Computed values

- gas-phase reaction Cu(hfac)2 → Cu(hfac)(CF3) + CF3C(O)CHCO, hfac: hexafluoroacetylacetonate: optB88-vdW//PBE0-D3(BJ) (remark: the same calculation in ωB97M-V missed its lab check on main-group barriers; the saddle lies below the separated products; a bond opens before this saddle, over an unknown barrier) enthalpy barrier at 298 K for one step 196.2 kJ/mol
- amorphous In-Ga-Zn oxide (In:Ga:Zn = 4:2:3), O atom (bonded to 2 In and 1 Zn; to 2 In and 2 Zn without the defect; 2.75 Å from the defect) at an O vacancy holding one H (charge +1; as H on metal; the missing O was bonded to 3 In; nearest metals In at 2.0 Å, In at 2.5 Å, Zn at 2.8 Å, In at 2.9 Å and In at 3.3 Å): r²SCAN (remark: not checked against measurements; a learned potential made the glass; without the cell's charged background, about 0.2 eV higher per unit of positive charge; with the core hole its sign may differ) O 1s binding energy shift in the initial-state approximation, relative to the O mean in the pristine film 0.02 eV, initial-state oxygen 1s core-electron binding energy minus that of the same atom without the defect 0.10 eV
- cyclo[CCH2CH2CHCHCHCH2CH] on Al-terminated θ-CuAl2(001): RPBE//rev-vdW-DF2 (remark: the same calculation in rev-vdW-DF2 missed its lab check) formation energy relative to CH4(g) and H2(g) 9.89 eV
- indium zinc oxide (amorphous, 1 In per 5 Zn), Zn atom (bonded to 4 O at 1.89 to 2.01 Å), non-defective cell, melt-quench realization 2: r²SCAN with semicore states (remark: such values missed their lab check; a learned potential made the glass) C_Q (e²qQ/h) of ⁶⁷Zn -22.8 MHz
- amorphous In-Ga-Zn oxide (In:Ga:Zn = 2:1:3), O atom (neighbours Zn at 1.92 Å (which has 4 O), Ga at 2.02 Å (5 O), In at 2.26 Å (5 O), In at 2.37 Å (5 O); 2.54 Å from the defect) at an O vacancy (charge +1; the missing O was bonded to 2 In and 2 Zn; nearest metals In at 1.8 Å, Zn at 1.8 Å, Zn at 2.4 Å, In at 2.4 Å and Zn at 3.7 Å): HSE06 on r²SCAN geometries (remark: a learned potential made the glass; it may ionize in a larger cell; this form is never the stable one in HSE06) s-projected atomic spin population (PAW sphere) 0.005 electrons, atomic p spin population (PAW sphere) 0.062 electrons
- a shorted capacitor of tetragonal (P4mm) PbTiO3 (001) between Pt(001) electrodes, 17 cation planes thick, ending in PbO, fcc Pt strained to fit the film, single domain, with Ba in place of all the outermost cations at its top interface, polarized away from the top interface, planes counted from the interface that the polarization points away from: r²SCAN+rVV10 (remark: not checked against measurements; an interface reacted) local cation–anion polar displacement normal to the interface at cation plane 7 0.42 Å, local cation–anion polar displacement normal to the interface at cation plane 8 0.31 Å, local cation–anion polar displacement normal to the interface at cation plane 9 0.42 Å, local cation–anion polar displacement normal to the interface at cation plane 10 0.32 Å, local cation–anion polar displacement normal to the interface at cation plane 11 0.42 Å, local cation–anion polar displacement normal to the interface at cation plane 12 0.31 Å
- zirconium trialuminide (ZrAl3) in I4/mmm, (103)-oriented surface, outer planes as cut: Zr/Al/Zr/Al at depths of 0.0/0.5/0.9/1.3 Å, axes: 4.0 × 4.0 × 17.3 Å: optB88-vdW//rev-vdW-DF2 (remark: not checked against measurements) surface energy (at mid-range chemical potentials) 2.30 J/m²
- Al(111) (clean surface), surface Al atom (bonded to 9 Al, and to Si of the adsorbate; 0.2 Å above the adsorbate-free surface's top heavy atom) beside reacted SiCl4 (split into Cl3Si (on Al) and Cl (on Al)), surface coverage 0.91 nm⁻²: RPBE ΔSCF on r²SCAN+rVV10 geometries (remark: its lab check passed, but had no case like this; other products may be lower) Al 2p3/2 BE (vs. E_F, one-point calibration to experiment) 72.63 eV, Al 2p3/2 relative binding energy (substrate line set to zero) -0.01 eV